{"formula": "interstitial O atom in the vicinity of the a-Al2O3/a-InGa3Zn2O8 interface", "case": "0.8 Å inward from interface 1 in amorphous InGa3Zn2O8, bonded to 1 O + 1 Zn at q = +1 and to 1 Al + 1 Ga + 1 Zn at q = -2", "xc": "TASK", "remark": "one site in one model; the glass itself may hold the carrier; includes a wider rearrangement of the stack; the defect moves or rebonds away from this site; not converged with the cell's size; its depth differs with its charge; the same calculation in HSE06 missed its lab check", "E(0/-2) − E_V, with E_V of amorphous InGa3Zn2O8 [eV]": 0.96}